DFT results

## Nb$_3$Si(100)/Ba$_4$Sb$_2$O(001) interface
r²SCAN+rVV10 results
shortest interfacial contact distance: 2.88 Å
potential step due to the interface dipole: 0.930 eV

## AlB$_2$(10-12) on top of SnO$_2$(110), coincidence cell 2
r²SCAN+rVV10 with HSE06 band edges results
remark: this method failed a lab check: a barrier's change between two metals on one substrate
n-SBH: -0.705 eV
p-SBH: 3.56 eV

## Cr$_3$C$_2$(101)/tetragonal GeO$_2$(110) interface
r²SCAN+rVV10 results
shortest interfacial contact distance: 1.94 Å
potential step due to the interface dipole: -0.948 eV

## K$_2$O(110)/Ca$_4$As$_2$O(001) heterostructure, coincidence cell 2
r²SCAN+rVV10 with HSE06 band edges results
valence band offset (K$_2$O relative to Ca$_4$As$_2$O): -1.83 eV
conduction band offset (K$_2$O relative to Ca$_4$As$_2$O): -0.472 eV